Computed values

transition-state theory on r²SCAN+rVV10 gives the reaction O-[C5H13O2Si]* + Hf(NEtMe)4 → O-Hf(NEtMe)3* + [C5H13O2Si]NEtMe (Hf(NEtMe)4 = tetrakis(ethylmethylamido)hafnium) at a full inhibitor layer of trimethoxy(propyl)silane (bound by Si(nPr)(OMe)3 + H* → SiC5H13O2* + CH4O; 2.8 per nm²) on amorphous SiO2 with 4.1 OH per 100 Å² of surface (at a gas pressure of 10 Pa, in a 1.45 nm² simulation cell) (remark: not checked against measurements; a higher saddle may lie on the way; one patch of a glass that a learned potential made; the slab has a lower form; with estimated vibrations) a log10 of the prefactor of the reaction from the adsorbed state in s⁻¹ at 250 °C of 8.7.